Calculated properties

Within r2SCAN, AgAu$_5$ (Amm2, #38) is found to have a CIE 1976 lightness of 83, a CIE a* of 14, a b* coordinate in CIELAB colour space of 13 and a C* of 19.
Within r2SCAN, SrYPd$_2$Ga$_2$ (P$\bar{3}$m1, #164) is found to have a CIE 1976 lightness of 82, a CIE a* of 0.00, a b* coordinate in CIELAB colour space of 15 and a C* of 15.
La$_2$NiPt$_6$Ge (C2/m, #12) was studied in r2SCAN, where its CIE 1976 lightness equals 81, its CIE a* equals 0.00, its b* coordinate in CIELAB colour space equals 2 and its C* equals 2.
LaPdAgGe$_2$ (I$\bar{4}$m2, #119) was studied in r2SCAN, where its CIE 1976 lightness equals 73, its CIE a* equals -1, its b* coordinate in CIELAB colour space equals 2 and its C* equals 3.
Within r2SCAN, Sc$_6$PdAu$_5$ (Cmmm, #65) is found to have a CIE 1976 lightness of 64, a CIE a* of 19, a b* coordinate in CIELAB colour space of 11 and a C* of 22.
ZrZnGe (Pnma) was studied in r2SCAN, where its CIE 1976 lightness equals 77, its CIE a* equals 1, its b* coordinate in CIELAB colour space equals 3 and its C* equals 3.
Within r2SCAN, ScNiZn$_2$ (F$\bar{4}$3m, #216) is found to have a CIE 1976 lightness of 77, a CIE a* of 8, a b* coordinate in CIELAB colour space of 15 and a C* of 17.
Within r2SCAN, Zr$_4$MoNi (F$\bar{4}$3m, #216) is found to have a CIE 1976 lightness of 80, a CIE a* of 1, a b* coordinate in CIELAB colour space of 1 and a C* of 1.
Within r2SCAN, La4Cu (I4/m) is found to have a CIE 1976 lightness of 86, a CIE a* of -2, a b* coordinate in CIELAB colour space of 4 and a C* of 4.
Within r2SCAN, NiPt (Cmcm) is found to have a CIE 1976 lightness of 85, a CIE a* of -1, a b* coordinate in CIELAB colour space of 2 and a C* of 2.
GaTi$_4$N$_2$S (P$\bar{6}$m2, #187) was studied in r2SCAN, where its CIE 1976 lightness equals 79, its CIE a* equals -3, its b* coordinate in CIELAB colour space equals 7 and its C* equals 7.
Within r2SCAN, Pd3AgBi (P21/m) is found to have a CIE 1976 lightness of 81, a CIE a* of 1, a b* coordinate in CIELAB colour space of 7 and a C* of 7.